compound & symmetry & functional & remark & total magnetic moment per atom [Bohr magnetons per atom] \\
\hline
VS & #194 & r²SCAN & - & 0.00 \\
Pb24NiSn7Te32 & #160 & r2SCAN+rVV10 & - & 0.00 \\
Cu2HgSnSe3S & #8 & HSE06 & - & 0.00 \\
MgFeV(P2O7)2 & #1 & r2SCAN+U & - & 0.00 \\
pyrite-type RhTe2 & - & PBEsol & - & 0.00 \\
W15CrRh48 & #42 & r²SCAN & - & 0.00 \\
Sr2La2O5 & #63 & r²SCAN & - & 0.00 \\
Ba16Cu32O31Se & #44 & HSE06 & - & 0.00 \\
ordered Mg0.875Zn0.125SbF5 & #1 & r²SCAN & - & 0.00 \\
ScZr4Te8 & #166 & r2SCAN+rVV10 & - & 0.00 \\
Bi2CoO3(SO4) & #57 & r2SCAN+U+rVV10 & - & 0.00 \\
Hf3Ge & #86 & r2SCAN+rVV10 & - & 0.00 \\
LaBi2O4I & P4/mmm & r²SCAN & - & 0.00 \\
Bi15Sc16TcO48 & R3 & r²SCAN & the magnetic order is undecided & 0.03 \\
pyrochlore Tb2Ti2O7 & - & r2SCAN+rVV10 & 4f moments left out & 0.00 \\
MgO & - & HSE06+D3 & - & 0.00 \\